With HISS, we obtain for hP12-WB2 (P63/mmc) a density of states within about 0.4 eV of the Fermi energy of 0.206 states/eV per atom.
Calculations on Sb substituting for Sn in Sc6PtSn2 (P31m) (1 in 12) with PET-OMat-S (machine-learned potential) yield a substitutional energy of -0.46 eV.